* diamond cubic Si (space group #227), H–Fe complex (H_i–Fe_i), charge +1, spin 1, about Cs symmetry, nucleus: Si with 4 Si at 2.34 to 2.36 Å and 1 H at 2.41 Å, 4.63 Å from the atom with the most spin: DD-PBE0 on HSE06 geometries (remark: the isotropic part lacks core polarization) Si-29 contact hyperfine constant 9.10 MHz, anisotropic ²⁹Si hyperfine constant b (A∥ = a + 2b) 0.28 MHz